DFT results

Q: What does r²SCAN+U give for NpPbLiCl₆ in P3̄1c?
A: The volume is 28.2 Å³/atom.

Task: estimate the DFT (r2SCAN) result for Sc2Zr3TaN6 in C2/m.
Answer: volume 11.5 Å³/atom

Q: What does r²SCAN+rVV10 give for C₈H₂₃Cl₂N₃V in Cc?
A: The volume is 9.6 Å³/atom.

Task: estimate the DFT (r2SCAN) result for Ir₂NiMo in I4/mmm.
Answer: volume 13.6 Å³/atom